r²SCAN run on Ba2Sr3Ca3 (space group #155) finished: magnitude of the Sr quadrupole coupling constant = 12.7 MHz, highest nuclear quadrupole resonance frequency of strontium = 2.11 MHz, calcium electric field gradient (Vzz) = 1.00 ×10²¹ V/m², EFG asymmetry parameter η at the Ca site = 0.57, magnitude of the Ca quadrupole coupling constant = 0.990 MHz, highest nuclear quadrupole resonance frequency of calcium = 0.205 MHz
r²SCAN run on MnPd4Bi (space group #12) finished: magnitude of the Bi quadrupole coupling constant = 43.5 MHz, highest nuclear quadrupole resonance frequency of bismuth = 6.68 MHz
r2SCAN+rVV10 run on MnAl2Te4 (space group I-42m) finished: magnitude of the Al quadrupole coupling constant = 0.151 MHz, highest nuclear quadrupole resonance frequency of aluminum = 0.045 MHz, tellurium electric field gradient (Vzz) = -27.1 ×10²¹ V/m², EFG asymmetry parameter η at the Te site = 0.60
r²SCAN run on BaNi3Ag2 (space group #191) finished: magnitude of the Ni quadrupole coupling constant = 6.26 MHz, highest nuclear quadrupole resonance frequency of nickel = 3.30 MHz, silver electric field gradient (Vzz) = -14.5 ×10²¹ V/m², EFG asymmetry parameter η at the Ag site = 0.00
r²SCAN run on RuPtGaAl (space group Pmmm) finished: magnitude of the Ga quadrupole coupling constant = 13.8 MHz, highest nuclear quadrupole resonance frequency of gallium = 7.81 MHz, aluminum electric field gradient (Vzz) = 0.92 ×10²¹ V/m², EFG asymmetry parameter η at the Al site = 0.17, magnitude of the Al quadrupole coupling constant = 3.25 MHz, highest nuclear quadrupole resonance frequency of aluminum = 0.969 MHz
r2SCAN+rVV10 run on Cs2ZnI2Br2 (space group #40) finished: magnitude of the I quadrupole coupling constant = 536 MHz, highest nuclear quadrupole resonance frequency of iodine = 161 MHz
r2SCAN+U run on NiAlIrO6 (space group #163) finished: magnitude of the Al quadrupole coupling constant = 0.616 MHz, highest nuclear quadrupole resonance frequency of aluminum = 0.185 MHz, oxygen electric field gradient (Vzz) = 5.62 ×10²¹ V/m², EFG asymmetry parameter η at the O site = 0.33, magnitude of the O quadrupole coupling constant = 3.48 MHz, highest nuclear quadrupole resonance frequency of oxygen = 1.02 MHz
r2SCAN+rVV10 run on KBaNbSe4 (space group #11) finished: magnitude of the Ba quadrupole coupling constant = 30.4 MHz, highest nuclear quadrupole resonance frequency of barium = 17.1 MHz, niobium electric field gradient (Vzz) = -3.39 ×10²¹ V/m², EFG asymmetry parameter η at the Nb site = 0.52, magnitude of the Nb quadrupole coupling constant = 26.3 MHz, highest nuclear quadrupole resonance frequency of niobium = 4.28 MHz
r²SCAN run on Rb2Mg(H2P2O7)2·2H2O (space group #2) finished: magnitude of the Mg quadrupole coupling constant = 1.48 MHz, highest nuclear quadrupole resonance frequency of magnesium = 0.401 MHz
r2SCAN+rVV10 run on Ca4La2Bi3O2 (space group #139) finished: magnitude of the La quadrupole coupling constant = 57.7 MHz, highest nuclear quadrupole resonance frequency of lanthanum = 12.4 MHz, oxygen electric field gradient (Vzz) = -1.53 ×10²¹ V/m², EFG asymmetry parameter η at the O site = 0.00, magnitude of the O quadrupole coupling constant = 0.950 MHz, highest nuclear quadrupole resonance frequency of oxygen = 0.285 MHz
r²SCAN run on Cs3Sc(AsO4)2 (space group #164) finished: magnitude of the As quadrupole coupling constant = 35.3 MHz, highest nuclear quadrupole resonance frequency of arsenic = 17.7 MHz
r²SCAN run on Hf2Co2Al (space group Cmmm) finished: magnitude of the Co quadrupole coupling constant = 70.8 MHz, highest nuclear quadrupole resonance frequency of cobalt = 14.9 MHz, aluminum electric field gradient (Vzz) = -4.78 ×10²¹ V/m², EFG asymmetry parameter η at the Al site = 0.46, magnitude of the Al quadrupole coupling constant = 17.0 MHz, highest nuclear quadrupole resonance frequency of aluminum = 4.90 MHz
r²SCAN run on KAsTeO6 (space group #149) finished: magnitude of the As quadrupole coupling constant = 8.56 MHz, highest nuclear quadrupole resonance frequency of arsenic = 4.28 MHz, tellurium electric field gradient (Vzz) = 4.27 ×10²¹ V/m², EFG asymmetry parameter η at the Te site = 0.00, oxygen electric field gradient (Vzz) = 11.8 ×10²¹ V/m², EFG asymmetry parameter η at the O site = 0.96
r²SCAN run on Pd4Cu3In (space group #139) finished: magnitude of the In quadrupole coupling constant = 35.7 MHz, highest nuclear quadrupole resonance frequency of indium = 5.95 MHz
r2SCAN+rVV10 run on Ba2Au2SbAs (space group #187) finished: magnitude of the Sb quadrupole coupling constant = 289 MHz, highest nuclear quadrupole resonance frequency of antimony = 86.6 MHz, arsenic electric field gradient (Vzz) = -21.0 ×10²¹ V/m², EFG asymmetry parameter η at the As site = 0.00, magnitude of the As quadrupole coupling constant = 158 MHz, highest nuclear quadrupole resonance frequency of arsenic = 78.9 MHz
r2SCAN+rVV10 run on magnesium indium sulfide (space group #166) finished: magnitude of the In quadrupole coupling constant = 211 MHz, highest nuclear quadrupole resonance frequency of indium = 35.2 MHz
r²SCAN run on SrIn4Ge2 (space group #65) finished: magnitude of the Ge quadrupole coupling constant = 18.2 MHz, highest nuclear quadrupole resonance frequency of germanium = 3.03 MHz
r²SCAN run on CaNi2Sb2 (space group #12) finished: magnitude of the Ni quadrupole coupling constant = 8.37 MHz, highest nuclear quadrupole resonance frequency of nickel = 4.19 MHz, antimony electric field gradient (Vzz) = 23.7 ×10²¹ V/m², EFG asymmetry parameter η at the Sb site = 0.03, magnitude of the Sb quadrupole coupling constant = 311 MHz, highest nuclear quadrupole resonance frequency of antimony = 93.3 MHz
r2SCAN+rVV10 run on BaLaAuTe2Se (space group Cmcm) finished: magnitude of the La quadrupole coupling constant = 18.2 MHz, highest nuclear quadrupole resonance frequency of lanthanum = 3.86 MHz, tellurium electric field gradient (Vzz) = 28.3 ×10²¹ V/m², EFG asymmetry parameter η at the Te site = 0.06, selenium electric field gradient (Vzz) = 16.0 ×10²¹ V/m², EFG asymmetry parameter η at the Se site = 1
r2SCAN+U run on CoScO3 perovskite finished: magnitude of the Sc quadrupole coupling constant = 23.2 MHz, highest nuclear quadrupole resonance frequency of scandium = 4.78 MHz
r2SCAN+U run on CsCr2TiO8 (space group #12) finished: magnitude of the Cr quadrupole coupling constant = 4.63 MHz, highest nuclear quadrupole resonance frequency of chromium = 2.42 MHz, titanium electric field gradient (Vzz) = -1.49 ×10²¹ V/m², EFG asymmetry parameter η at the Ti site = 0.79, magnitude of the Ti quadrupole coupling constant = 8.93 MHz, highest nuclear quadrupole resonance frequency of titanium = 1.78 MHz
r²SCAN run on ScTiZn2 (space group #123) finished: magnitude of the Ti quadrupole coupling constant = 5.01 MHz, highest nuclear quadrupole resonance frequency of titanium = 1.07 MHz, zinc electric field gradient (Vzz) = -0.43 ×10²¹ V/m², EFG asymmetry parameter η at the Zn site = 0.19, magnitude of the Zn quadrupole coupling constant = 1.27 MHz, highest nuclear quadrupole resonance frequency of zinc = 0.378 MHz
r²SCAN run on Ni2Sc3B2N3 (space group #139) finished: magnitude of the B quadrupole coupling constant = 1.52 MHz, highest nuclear quadrupole resonance frequency of boron = 0.761 MHz
r²SCAN run on La2Pd6BSb (space group #166) finished: magnitude of the Pd quadrupole coupling constant = 159 MHz, highest nuclear quadrupole resonance frequency of palladium = 46.9 MHz, boron electric field gradient (Vzz) = -0.07 ×10²¹ V/m², EFG asymmetry parameter η at the B site = 0.00, magnitude of the B quadrupole coupling constant = 0.066 MHz, highest nuclear quadrupole resonance frequency of boron = 0.033 MHz
r2SCAN+U run on CsScVF6 (space group #74) finished: magnitude of the Sc quadrupole coupling constant = 14.0 MHz, highest nuclear quadrupole resonance frequency of scandium = 2.96 MHz, vanadium electric field gradient (Vzz) = -2.32 ×10²¹ V/m², EFG asymmetry parameter η at the V site = 0.39, magnitude of the V quadrupole coupling constant = 2.92 MHz, highest nuclear quadrupole resonance frequency of vanadium = 0.616 MHz
r2SCAN+U run on BaMnV2O8 (space group #12) finished: magnitude of the Mn quadrupole coupling constant = 7.00 MHz, highest nuclear quadrupole resonance frequency of manganese = 2.00 MHz, vanadium electric field gradient (Vzz) = 0.63 ×10²¹ V/m², EFG asymmetry parameter η at the V site = 0.44, magnitude of the V quadrupole coupling constant = 0.795 MHz, highest nuclear quadrupole resonance frequency of vanadium = 0.167 MHz
r²SCAN run on Cs2Ni2PaS4 (space group #12) finished: magnitude of the Ni quadrupole coupling constant = 27.1 MHz, highest nuclear quadrupole resonance frequency of nickel = 15.5 MHz
r²SCAN run on RbBeCrS3 (space group #63) finished: magnitude of the Be quadrupole coupling constant = 0.312 MHz, highest nuclear quadrupole resonance frequency of beryllium = 0.164 MHz, chromium electric field gradient (Vzz) = 3.58 ×10²¹ V/m², EFG asymmetry parameter η at the Cr site = 0.32, magnitude of the Cr quadrupole coupling constant = 13.0 MHz, highest nuclear quadrupole resonance frequency of chromium = 6.60 MHz
r²SCAN run on Sr2LuRhO6 (space group #14) finished: magnitude of the Lu quadrupole coupling constant = 137 MHz, highest nuclear quadrupole resonance frequency of lutetium = 27.7 MHz, rhodium electric field gradient (Vzz) = -1.47 ×10²¹ V/m², EFG asymmetry parameter η at the Rh site = 0.73
r²SCAN run on La5RuGa2 (space group #55) finished: magnitude of the Ga quadrupole coupling constant = 9.14 MHz, highest nuclear quadrupole resonance frequency of gallium = 5.27 MHz
r²SCAN run on Y3Mg2Pd3In (space group Amm2) finished: magnitude of the In quadrupole coupling constant = 90.7 MHz, highest nuclear quadrupole resonance frequency of indium = 14.5 MHz
r²SCAN run on TiFe14Al (space group #65) finished: magnitude of the Al quadrupole coupling constant = 1.67 MHz, highest nuclear quadrupole resonance frequency of aluminum = 0.488 MHz